{"compound": "MgCu2-type Al2Sc", "method": "DFT-r2SCAN", "density ρ [g/cm³]": 3.05, "decomposition energy (negative if stable) [meV atom⁻¹]": -53, "energy of cohesion [eV atom⁻¹]": 4.27, "electronic DOS g(E_F) [per eV per atom]": 0.57, "experimental value": "density = 3.017 g/cm³ (X-ray density)"}
{"compound": "rubidium stannate", "space_group": "Cmcm", "method": "r2SCAN+rVV10", "density ρ [g/cm³]": 4.98, "decomposition energy (negative if stable) [meV atom⁻¹]": -42, "energy of cohesion [eV atom⁻¹]": 4.10}
{"compound": "PtK2P2", "space_group": "Cmcm", "method": "DFT-r2SCAN", "density ρ [g/cm³]": 4.21, "decomposition energy (negative if stable) [meV atom⁻¹]": 20, "energy of cohesion [eV atom⁻¹]": 3.49}
{"compound": "Lu2C3Cl2", "space_group": "P-3m1", "method": "r2SCAN+D4", "density ρ [g/cm³]": 5.78}